DFT results

When a surface Rh atom (bonded to 9 Rh, and to Al of the adsorbate; level with the adsorbate-free surface's top heavy atom) beside reacted AlCl3 (split into AlCl2 (on Rh) and Cl (on Rh)) on adsorbate-free Rh (111) facet (coverage 1.01 per nm²) is calculated with r2SCAN+rVV10 (remark: other products may be lower), the shortest bond length Rh-Rh is 2.61 Å, the longest bond length Rh-Rh is 2.76 Å and the bond length Rh-Al (to the adsorbate) is 2.38 Å.